β-K2SO4-type barium orthosilicate | hybrid DFT (HSE06) | calculated least direct gap: 6.42 eV | calculated band gap with spin-orbit coupling: 6.42 eV
CsPd5AlS2 in No. 123 | DFT (r2SCAN) | volume: 19.1 Å³/atom
(CO2)5(BCl3) in No. 146 | r2SCAN+rVV10 | net magnetic moment: 0.00 μB/atom
Lu2P3N7 in No. 113 | HSEsol | net magnetic moment: 0.00 μB/atom